According to DFT-r2SCAN, one Ca interstitial in phosphorus-doped silica glass with one P per eight Si (q = 0, average of the lowest-energy sites of the cells) (remark: the glass is a bond-switching model) has a Bader charge of Ca of 1.64 e and a net spin moment of 0.0 μB. According to r2SCAN+rVV10, isolated Ca atom on a suspended pristine GaS monolayer (adsorbed state, relaxed) has a Bader charge of Ca of 1.52 e, a Hirshfeld moment of Ca of 0.00 μB, a net spin moment of 0.0 μB and a shortest Ca-S distance of 2.58 Å. According to DFT-r2SCAN, Ca diffusion via vacancies in iridium monosilicide [Pnma, No. 62] (substitutional on the Si site, paired with a Si vacancy, b < a < c setting) has a Bader charge of Ca (at the transition state) of 1.28 e, a magnetic moment of Ca (at the transition state) of 0 μB, a relaxation volume (at the transition state) of 9.2 Å³, a shortest Ca-Ir distance (at the transition state) of 2.59 Å and a shortest Ca-Si distance (at the transition state) of 2.79 Å. According to DFT-r2SCAN, Ca on Al's site next to a vacancy of N in wurtzite AlN [P63mc] (charge +2, atom: Ca with 4 N at 2.21 to 2.86 Å, part of the defect) has a Bader charge of Ca (ground state) of 1.41 e.